optB86b-vdW predicts that TlLi2AsTe4 (space group I-42m, #121) (remark: doubtful: the gap is so narrow that the bands may be crossed or inverted) has a computed smallest direct gap of 0.218 eV.
r²SCAN predicts that B4PAsSb2 (space group Amm2, #38) (-1.5% biaxial strain in the (010) plane) has an energy relative to the unstrained cell of 7.222 meV/atom and a mean in-plane stress, positive in tension of -5.088 GPa.
HSE06 predicts that Ga2AuLa3 (space group P4/mmm, #123) has a formation energy of -0.7 eV/atom.
PBEsol gives CuNiIr (space group I4mm, #107) (at 5 GPa) a lowest optical phonon at the zone centre (negative if imaginary) of 149.8 cm⁻¹.
r²SCAN+rVV10 predicts that PdAgNi2Ti8 (space group I4/mmm, #139) has a computed band gap of 0.0 eV.
PBEsol predicts that TaV2Ge6 (space group C222) has a formation energy of -0.3 eV/atom.
r²SCAN+D3(BJ) gives monoclinic SiAs (space group C2/m) a volume of 23 Å³/atom.
HSE06 gives Cu2TlAlSe4 (space group I-4) an electron effective mass of 0.10 m_e.
MACE-MPA-0 (machine-learned potential) gives Sc4CSe3 (space group Cmmm) a volume of 18 Å³/atom.
SOGGA11 predicts that RhK2O2F (space group P-3m1, #164) has a bulk modulus of 59 GPa.
HSE06 gives FrYSe2 (space group R-3m) a volume of 33 Å³/atom.
r²SCAN predicts that In2Si2O7 (space group C2/m) (+1% uniaxial strain along [001]) has an energy relative to the unstrained cell of 0.581 meV/atom and a uniaxial stress, positive in tension of 1.563 GPa.